Computed values

With r2SCAN+D3(BJ)-ATM, we obtain for the (010) surface plane of Cu₃O₂F₂ [P2₁/c, no. 14] (12.0 Å thin film) an electron affinity of 5.22 eV.
Calculations on the (010) surface plane of ordered ZnS₀.₆Se₀.₄ [Imm2, no. 44] (9.7 Å thin film) with sX-LDA yield an electron affinity of 3.64 eV.
With HSE12s, we obtain for a two-dimensional (2D) nanosheet of Li₂TeI₆ [R-3, no. 148] (1 monolayer) an electron affinity of 4.13 eV.
Calculations on a N atom occupying a P lattice site (NP) in a sheet of P₂WO₈ (1 in every 6 substituted) with hybrid DFT (HSE06) (remark: doubtful) yield an electron affinity of 8.07 eV.